First-principles data

r2SCAN run on Y2CoPt3Si4 (space group P-4m2, no. 115) finished: number of 4d electrons per yttrium atom in filled states = 2.2, occupied Y 4d band center relative to the Fermi level = -2.91 eV, number of 3d electrons per cobalt atom in filled states = 7.9, occupied Co 3d band center relative to the Fermi level = -2.04 eV, number of 5d electrons per platinum atom in filled states = 8.9, occupied Pt 5d band center relative to the Fermi level = -4.79 eV
HSE06 run on CH6ClN2NaO2 (space group Pmn2_1, no. 31) finished: calculated band-gap energy = 6.57 eV
r2SCAN run on Y3Ga2 (space group P4/mbm) (remark: metallic, and in good metals electrons carry most of the heat) finished: Pugh ratio (K/G) = 1.62, vl = 4.73 km s⁻¹, transverse elastic wave velocity vt = 2.75 km s⁻¹, vm = 3.05 km s⁻¹, Debye temperature (ΘD) = 309 K, minimum lattice thermal conductivity κ_min = 0.66 W/mK
r²SCAN+U run on Tl2Ni(SeO4)2·6H2O (space group P2_1/c, no. 14) finished: elastic stiffness C46 = 0.8 GPa
r²SCAN+rVV10 run on K2GeSe4 (space group P21/c) finished: pressure derivative of the band gap = -27.8 meV/GPa, calculated V(dE_g/dV) = 0.51 eV, calculated direct-gap volume deformation potential aV = 0.75 eV, inverse volume compressibility = 18.5 GPa
r2SCAN run on Zr3Ru4Al (space group Pmmm, no. 47) finished: DOS(EF) = 0.28 per eV per atom
r2SCAN run on Zr3Rh2AuZn3 (space group P-62m, no. 189) finished: bulk modulus B0 = 147 GPa
r2SCAN run on CeCuOTe (space group P2_1/m, no. 11) finished: elastic stiffness C11 = 139 GPa, elastic stiffness C12 = 41.7 GPa, elastic stiffness C13 = 53.4 GPa, elastic stiffness C22 = 149 GPa, elastic stiffness C23 = 50.9 GPa, elastic stiffness C33 = 85.1 GPa
HSE06 run on Tl5US5 (space group C2/m, no. 12) finished: calculated direct gap Eg^dir = 2.10 eV
r2SCAN run on Ti3Mn (space group Cmcm, no. 63) finished: Drude plasma energy ħΩ_p = 3.13 eV, Fermi velocity vF (rms) = 2.84 ×10⁵ m/s, interconnect figure of merit ρλ = 15.5 ×10⁻¹⁶ Ω m², lowest free-carrier plasma energy = 3.01 eV, ωp,max = 3.28 eV, resistivity scaling figure of merit ρλ for the best axis = 13.7 ×10⁻¹⁶ Ω m²
r²SCAN+rVV10 run on FeTa4Te4 (space group Pbam, no. 55) finished: slope of ln(magnetic moment) vs. ln(volume) = 0.34, inverse volume compressibility = 21.8 GPa
r2SCAN run on Sc3GaO6 (space group R-3) finished: hull distance = 11 meV/atom, atomization energy per atom = 6.60 eV atom⁻¹, ρ = 4.39 g cm⁻³
r2SCAN run on AcRuOsSi2 (space group I-4m2, no. 119) finished: Drude plasma energy ħΩ_p = 3.93 eV, Fermi velocity vF (rms) = 5.97 ×10⁵ m/s, interconnect figure of merit ρλ = 19.5 ×10⁻¹⁶ Ω m², lowest free-carrier plasma energy = 3.16 eV, ωp,max = 5.14 eV, resistivity scaling figure of merit ρλ for the best axis = 11.6 ×10⁻¹⁶ Ω m²
r²SCAN+U run on ZnCr2SnO6 (space group R3, no. 146) finished: average Bader charge of Zn = 1.38 e, average Bader charge of Cr = 1.88 e, average Bader charge of Sn = 2.52 e, average Bader charge of O = -1.28 e
r2SCAN run on BaAg4Sb2 (space group P42/mnm) finished: DOS(EF) = 0.22 per eV per atom
r2SCAN run on RhPdP (space group P4/nmm, no. 129) finished: principal EFG component Vzz at the Rh site = 0.22 ×10²¹ V/m², ηQ(Rh) = 0.00, principal EFG component Vzz at the P site = -3.98 ×10²¹ V/m², ηQ(P) = 0.00
HSE06 run on TlFeVSe3 (space group P21/m) finished: calculated direct gap Eg^dir = 0.84 eV, calculated Eg^SOC = 0.76 eV
r2SCAN run on ScNi4Bi (space group F-43m, no. 216) finished: scandium 3d density of states at the Fermi energy per eV per scandium atom = 0.53, nickel 3d density of states at the Fermi energy per eV per nickel atom = 1.04, bismuth 6s density of states at the Fermi energy per eV per bismuth atom = 0.010, bismuth 6p density of states at the Fermi energy per eV per bismuth atom = 0.83
r²SCAN+U run on La9Ni5O19 (space group Fmm2, no. 42) finished: average volume of lanthanum atoms by Bader partitioning = 18.6 Å^3, average volume of nickel atoms by Bader partitioning = 8.6 Å^3, average volume of oxygen atoms by Bader partitioning = 13.5 Å^3
r2SCAN run on Y6PdAs2Se3 (space group C2/m, no. 12) finished: number of 4d electrons per yttrium atom in filled states = 2.0, number of 4d electrons per palladium atom in filled states = 9.3, occupied Pd 4d band center relative to the Fermi level = -3.59 eV, number of 4s electrons per arsenic atom in filled states = 1.5, occupied As 4s band center relative to the Fermi level = -11.31 eV, number of 4p electrons per arsenic atom in filled states = 4.0
r2SCAN run on Zr2Ta3Rh (space group P6_3/mmc, no. 194) finished: L* = 82, a* = 0.00, CIELAB b* (+ yellow, − blue) = 8, C* = 8
HSE06 run on Rb3Tl3CrBr8 (space group C2/m) finished: calculated direct gap Eg^dir = 2.95 eV, calculated Eg^SOC = 2.88 eV
r2SCAN run on Hf3Si2 (space group P4/mbm, no. 127) finished: V/N = 17.9 Å³ per atom
r2SCAN run on Mn2FeGe5 (space group P-4n2, no. 118) (remark: metallic, and in good metals electrons carry most of the heat) finished: Pugh ratio (K/G) = 1.13, vl = 4.94 km s⁻¹, transverse elastic wave velocity vt = 3.14 km s⁻¹, vm = 3.45 km s⁻¹, Debye temperature (ΘD) = 422 K, minimum lattice thermal conductivity κ_min = 1.1 W/mK